CoIrScGe in #216, pressurized to 15 GPa
functional: DFT-r2SCAN
volume per atom: 13.4 Å³/atom